Computed values

Q: What does DFT-PBEsol give for ZrSiC2 [R3m]?
A: The hole mass (harmonic mean over directions) is 0.761 m_e.